When the reaction AlI* + F* + HI(g) → AlI2* + HF(g) at the added Al atom (originally bonded to 5 F) on α-AlF3(01-12) with one added AlF3 unit (1.92 nm² cell) is calculated with ωB97M-V//r2SCAN+rVV10 (remark: not checked against measurements; a state may be metastable), the ΔE of ligand uptake is 0.56 eV.
When the dissociative (e,2e) reaction of gas-phase Nb(O)H3 leading to atomic H and rearranged Nb(O)H2⁺ is calculated with r2SCAN-D4//ωB97X-D3(BJ) (remark: not checked against measurements; a ground state's spin is unsure), the thermochemical threshold at 0 K is 10.89 eV.
We ran PBEsol ΔSCF on r2SCAN+rVV10 geometries on a C atom (bonded to H and 2 C) of intact adsorbed pyridine on uncovered (0001) face of ruthenium (θ = 0.99 nm⁻²) (remark: not checked against measurements) and found that its core-level C 1s binding-energy shift (relative to C bonded to H and 2 C in gaseous pyridine, 1.39 and 1.39 Å from its heavy neighbours, after adding the adsorbate-free surface's work function) is -1.28 eV.
We ran r2SCAN+rVV10 on a lone Ir adatom on 3% biaxially compressed Co(0001) (remark: this method missed its lab check on metal adatoms) and found that its atomic adsorption energy with respect to the isolated atom (negative means binding) is -5.694 eV.
We ran RPBE//rev-vdW-DF2 on *CH2CCH2 → *CH2CCH + *H on RuAl(100) (Al-terminated) and found that its activation barrier relative to the adsorbed reactant is 1.41 eV and its ETS relative to the gas-phase reactant is 0.28 eV.
We ran HISS on Ta on Si's site in β-Si3N4 [P63/m] (net spin 1 μB at charge -2 and 0 μB at charge -3) and found that its offset ΔQ of the potential energy curve minima for charge states -2 and -3 is 6.37 amu^½ Å and its maximum atomic displacement between charge states -2 and -3 is 0.82 angstrom.
When a single Cu adatom on Mo(110), with half a layer of O in threefold hollows (2×1) is calculated with r2SCAN+rVV10 (remark: this method missed its lab check on barriers), the ΔE_hop, easy direction is 0.347 eV and the hopping diffusion barrier along the second easiest direction is 1.267 eV.
When a polar o-phase (Pca21) ZrO2 (011) film with 8 layers of metal ions and vacuum on both sides (biaxially strained by +1.5%, positive and negative faces capped with OH⁻ and H⁺ respectively, 1 of each per 39 Å² cell, polar axis [001]) is calculated with LDA on r2SCAN+rVV10 geometries (remark: not checked against measurements; rough, as the bare film leaves this phase), the total-energy change per pair of compensating surface charges, relative to the bare film, with H2O consumed (negative if favored) is -1.087 eV.
We ran hybrid DFT (HSE06) on antiperovskite La3InC (structure optimized with r2SCAN) and found that its Fermi velocity averaged over the Fermi surface is 3.21 ×10⁵ m/s.
We ran HISS on C replacing O (C_O) in monoclinic gallium oxide (O site type: 3 × Ga at mean 1.91 Å, spin polarization 0 μB at q = +2 and 1 μB at q = +1, metastable minimum used for q = +1) (remark: one charge is never the lowest (negative U)) and found that its offset ΔQ of the potential energy curve minima for charge states +2 and +1 is 2.87 amu^½ Å and its maximum atomic displacement between charge states +2 and +1 is 0.18 angstrom.
We ran hybrid DFT (HSE06) on Cu replacing Al (Cu_Al) in alpha-alumina [R-3c, No. 167] (-1 charge state, S = 1/2, symmetry close to C1) and found that its total spin population on the Al atoms is 0.00 electrons, its total spin population on the Cu atoms is 0.78 electrons and its total spin population on the O atoms is 0.21 electrons.
When Al on Zr's site (3.1 Å into the orthorhombic Hf0.5Zr0.5O2 from the electrode's outer plane that the polarization points towards; nearest its centre are Al at 0.0 Å, O at 1.8 Å and O at 1.8 Å) in a stack of W(001)/Hf0.5Zr0.5O2 (orthorhombic)/W(001) + 6.0 O/nm² is calculated with PBEsol on r2SCAN geometries (remark: atoms' shifts narrowly missed their lab check; one small model of the interface; the stack has a lower, rebuilt form), the initial-state O 1s BE with the defect minus that without it, for one atom 3.0 Å from the defect center is -0.14 eV, the defect-induced chemical shift of the tungsten 4f binding energy (initial state, one atom, lower-valued of 2 environments at 3.3 Å from the defect centre) is 0.21 eV, the defect-induced chemical shift of the tungsten 4f binding energy (initial state, one atom, higher-valued of 2 environments at 3.3 Å from the defect centre) is 0.30 eV, the initial-state Hf 4f BE with the defect minus that without it, for one atom 3.3 Å from the defect center is -0.06 eV, the initial-state Hf 4f BE with the defect minus that without it, for one atom 3.4 Å from the defect center is -0.07 eV and the defect-induced chemical shift of the zirconium 3d binding energy (initial state, one atom, lower-valued of 2 environments at 3.5 Å from the defect centre) is 0.17 eV.
When the reaction O-H* + Ru(chd)(CO)3 → O-Ru(CO)3(chd·H)* (Ru(chd)(CO)3 = tricarbonyl(1,3-cyclohexadiene)ruthenium) on amorphous SiO2 with 4.1 OH/nm² (supercell area 1.45 nm², p_gas = 10 Pa) is calculated with transition-state theory on optB88-vdW//r2SCAN+rVV10 (remark: r2SCAN+rVV10 missed its lab check on sticking probabilities; an approximate top, which may be no true saddle; one patch of a glass that a learned potential made; the slab has a lower form), the Arrhenius activation energy of the reaction from the adsorbed state at 250 °C is 0.71 eV, the common logarithm of the forward reaction rate coefficient (per second, from the adsorbed state) at 250 °C is 6.5, the log10 of the backward rate constant (s⁻¹) at 250 °C is 9.5 and the base-10 logarithm of the per-site forward rate in s⁻¹ at 250 °C, assuming no reverse reaction is 1.9.
We ran DFT (r2SCAN) on a Si dangling bond (backed by two Si and one Ge, a centre of the Pb family) near the interface of SiO2 on strained Si0.75Ge0.25(001), lattice-matched in-plane to Si (0.9 Å into the Si0.75Ge0.25 from interface 1, total charge -1, reaction: Si-H → H in one of that atom's back bonds) (remark: one path at one site in one model; a carrier stays in the bands, so the reacting atoms have another charge; only H's modes are counted, with one too many at the saddle; the same calculation in HSE06 missed its lab check) and found that its ZPE correction to the forward barrier (H) is 0.000 eV, its zero-point correction to the forward migration or reaction barrier for ²H is 0.000 eV, its ΔE_ZPE,rev (H) is -0.007 eV, its zero-point energy correction to the reverse barrier for deuterium is -0.005 eV, its ZPE correction to the reaction energy (H) is 0.008 eV and its zero-point energy correction to the reaction energy, with deuterium is 0.005 eV.
When an O vacancy near the interface of amorphous ZrO2 on amorphous Al2O3 (0.1 Å into the amorphous Al2O3 from interface 1, at a site bonded to 1 Al + 2 Zr) is calculated with hybrid DFT (HSE06) (remark: one site in one model), the net spin moment of the cell at charge -2 is 0.00 μ_B and the shortest Zr···Zr separation across the vacancy, charge state -2 is 2.93 angstrom.
We ran r2SCAN + T-matrix and Boltzmann transport on a substitutional O impurity (O_Ge) in diamond-cubic germanium (off-site O (O_i-vacancy-like), q = -1, spin moment 1 μB per defect, n_def = 1×10²⁰ cm⁻³, carrier scattering not included) (remark: this method missed its lab check on dopants that give free carriers; leaves out scattering by the defect's spin or reorientation; rough, as an atom is too loosely held to be harmonic) and found that its mean defect scattering rate of 0.5 THz phonons is 0.37 ns⁻¹, its mean defect scattering rate of 1 THz phonons is 95 ns⁻¹, its mean defect scattering rate of 1.5 THz phonons is 70 ns⁻¹, its mean defect scattering rate of 2 THz phonons is 100 ns⁻¹, its mean defect scattering rate of 3 THz phonons is 100 ns⁻¹ and its mean defect scattering rate of 4 THz phonons is 42 ns⁻¹.
When a pair made of a substitutional S impurity and a monovacancy (S_Si–Vac_Si) in diamond cubic silicon [Fd-3m, No. 227] (charge -1, spin 1/2, about Cs symmetry, nucleus: Si with 4 Si at 2.36 to 2.38 Å, 6.24 Å from the atom with the most spin, mean of 2 alike) is calculated with PBEsol on HSE06 geometries (remark: not a gapped ground state in this method; sensitive to the k-mesh), the N↑ − N↓ in the atom's Voronoi cell is 0.009 electrons.
We ran r2SCAN+rVV10//rev-vdW-DF2 on the reaction Al(CH3)3* + RhCl3* → Al(CH3)3Cl* + RhCl2* on Al/Rh-terminated RhAl(110) (remark: this method puts whole depositions too far uphill; a pose with a barely broken bond is lower) and found that its ΔrE for separately adsorbed species is -0.41 eV.
We ran r2SCAN+rVV10 on beryllium-doped HfO2 in the polar Pca2_1 phase, Be on 9.38% of cation sites with compensating V_O on 4.69% of O sites (σ = 0, single SQS configuration, Hf29Be3O61) (remark: not checked against measurements; the polar phase is strongly distorted; a more distorted form of the stress-free polar phase is lower) and found that its calculated energy gap (counting any defect levels) is 4.6 eV.
When the initial uptake of (cyclopentadienyl)tris(dimethylamido)hafnium after the inhibitor 2,2,6,6-tetramethyl-3,5-heptanedione (enol) (100 Pa; a full layer wherever it stays) on clean Cu(111) compared with amorphous SiO2 with an OH density of 4.1 nm⁻² (precursor partial pressure 10 Pa) is calculated with transition-state theory on optB88-vdW//r2SCAN+rVV10 (no better than guessing on published processes) (remark: r2SCAN+rVV10 missed its lab check on sticking probabilities; first steps on ideal surfaces, not a film's selectivity; one patch of a glass that a learned potential made; the slab has a lower form; this approach missed its lab check on selectivity; uptake on Cu(111) is rough; uptake on SiO2 may be too low), the log10 of the uptake rate ratio of Cu(111) to SiO2 at 150 °C is -4.3, the log10 of the uptake rate ratio of Cu(111) to SiO2 at 250 °C is 7.6 and the log10 of the uptake rate ratio of Cu(111) to SiO2 at 350 °C is 10.3.
When one HF molecule on freestanding N-doped porous graphene (pore of one missing six-atom ring, 6 substitutional N atoms at the rim) is calculated with RPBE-D3(0) on r2SCAN+rVV10 geometries (remark: r2SCAN+rVV10 missed its lab check on the few such cases measured; partly strain, at r2SCAN+rVV10's lattice constant; only a gas that has settled in a well meets a barrier), the relative energy of the membrane-crossing TS (free gas + sheet = 0) is -0.008 eV.
When one H atom captured by the V monovacancy in divanadium nitride (V2N) [P-31m, No. 162] (H coordinated by 5 V and 2 N) is calculated with DFT (r2SCAN) (remark: rough, from a coarse k-mesh), the relaxation volume is -2.0 Å3.
When the reaction O(surface) + F2(g) → 2 F(surface) + 1/2 O2(g) on reconstructed, F-bearing fluorinated wurtzite ZnO(10-10) after substitution of F for O (3.0 O sites per nm², 2 F per site) (1.34 nm² surface cell) is calculated with RPBE//r2SCAN+rVV10 (remark: not checked against measurements; a rebuilt layer, which a real surface needn't reach), the mean reaction energy between zero coverage and this coverage is -3.80 eV.
When a surface Ir atom (bonded to 9 Ir, and to Hf of the adsorbate; level with the adsorbate-free surface's top heavy atom; one of 3 alike) beside reacted HfI4 (split into HfI3 (on Ir) and I (on Ir)) on bare Ir(111) (coverage 0.98 per nm²) is calculated with RPBE ΔSCF on r2SCAN+rVV10 geometries (remark: its lab check passed, but had no case like this; other products may be lower), the Ir 4f7/2 XPS peak position on a Fermi-referenced binding-energy scale calibrated with one measured line is 60.34 eV and the Ir 4f7/2 chemical shift referenced to the substrate's own Ir 4f7/2 line is -0.47 eV.
When wurtzite GaN with La on 33.3% of the cation sites ((0001) film at -2% biaxial strain, one quasi-random Ga32La16N48 cell) is calculated with r2SCAN+rVV10 (remark: not checked against measurements; functionals disagree widely), the kt^2 is 0.2 %.
When Se-site S in free-standing 2H-WSe2 single layer is calculated with rev-vdW-DF2 (remark: a lower bound, as the guest's own compounds aren't counted; not checked against measurements), the E_f(q = 0), W-rich, μ_S = μ(α-S) is -1.24 eV and the E_f(q = 0), Se-rich, μ_S = μ(α-S) is -0.50 eV.
When tetrakis(dimethylamido)molybdenum adsorbed on clean (111) facet of Cu (0.88 nm² supercell) is calculated with r2SCAN+rVV10 (remark: crowded by its periodic images), the change in the surface-normal dipole moment per cell on adsorption, positive if its positive end is on the vacuum side is 0.92 e Å, the change in work function upon adsorption is -1.89 eV, the adsorption-energy ZPE correction is 0.07 eV and the ΔS_ads (harmonic, 250 °C, 1 bar) is -262 J/(mol K).
When a Zn atom (bonded to 4 O; 2.50 Å from the defect) at interstitial H (charge -1; as a hydroxyl; nearest metals Ga at 2.4 Å, Zn at 2.5 Å, Zn at 2.5 Å, Zn at 2.6 Å and Zn at 3.0 Å) in amorphous oxide of Ga and Zn in the atomic ratio 1:2 is calculated with DFT (r2SCAN) (remark: such values missed their lab check; a learned potential made the glass; it may ionize in a larger cell; metals trap two of the electrons, and in HSE06 such forms are almost never as stable as charge +1), the ⁶⁷Zn NMR quadrupolar coupling parameter C_Q is 19.8 MHz and the asymmetry parameter η of the electric field gradient tensor is 0.55.
We ran DD-PBE0 on r2SCAN geometries on an interstitial Co solute atom in hydrogenated amorphous silicon carbonitride SiCN:H (39% H) (charge state q = 0, lowest-energy site per supercell, averaged over supercells) (remark: not checked against measurements; the glass is a bond-switching model; this method may prefer other sites) and found that its solution energy (atomic Co reference) is -1.49 eV.
When an isolated system of one neutral titanium atom and one neutral platinum atom (lowest of the calculated electronic states) is calculated with scalar-relativistic r2SCAN, the HOMO eigenvalue at an interatomic distance of 0.3 Å is -4.50 eV, the HOMO eigenvalue at an interatomic distance of 0.35 Å is -5.36 eV, the HOMO eigenvalue at an interatomic distance of 0.4 Å is -4.71 eV, the HOMO eigenvalue at an interatomic distance of 0.45 Å is -1.92 eV, the HOMO eigenvalue at an interatomic distance of 0.5 Å is -3.24 eV and the HOMO eigenvalue at an interatomic distance of 0.6 Å is -2.81 eV.
When Rh growth on Rh(111) by thermal ALD, half-cycle A: RhCl3, half-cycle B: B2H6 (doses: 10 Pa for 2 s then 100 Pa for 10 s, with 5 s purges) is calculated with a mean-field microkinetic model on optB88-vdW//rev-vdW-DF2 (worse than guessing on published processes) (remark: this model missed its lab check; saturation is unsure, as dense layers rebuild the surface; self-limited growth), the net Rh GPC at 100 °C is 3.5 atoms/nm², the net Rh GPC at 200 °C is 16 atoms/nm² and the net Rh GPC at 300 °C is 27 atoms/nm².
We ran ωB97M-V/SMD//B3LYP-D4 with no outer waters on [Ca(SO4)(H2O)5] (solvent: water) (distorted pentagonal bipyramidal, singlet, ligand bound by 2 sulfuryl O; ligand, in any protonation state: sulfate) and found that its IAO charge on Ca is 1.76 e, its sum of IAO partial charges over the atoms of the SO4 ligand is -1.86 e, its mean IAO partial charge on the H₂O ligands is 0.02 e and its partial charge on the most positive H atom from intrinsic atomic orbital analysis is 0.430 e.